Simulation summary

## hexagonal diamond Si [P6_3/mmc], at a temperature of 300 K
DFT (r2SCAN) results
cutoff frequency for 50% of the phonon heat transport: 102 1/cm
cutoff frequency for 90% of the phonon heat transport: 217 1/cm